Computed values

Crystal & System & Method & Principal ¹⁷O hyperfine value (smallest in size) [MHz] & Principal ¹⁷O hyperfine value (middle in size) [MHz] & Principal ¹⁷O hyperfine value (largest in size) [MHz] & Core-polarization part of the isotropic ¹⁷O hyperfine coupling [MHz] \\
\hline
monoclinic hafnium oxide & cobalt interstitial ($\mathrm{Co_{i}}$), charge +1, spin 1, about Ci symmetry, nucleus: O with 4 Hf at 2.16 to 2.26 Å, 3.1 Å from the atom with the most spin, mean of 2 alike & HSE06 & 0.03 & 0.82 & 0.92 & -0.08 \\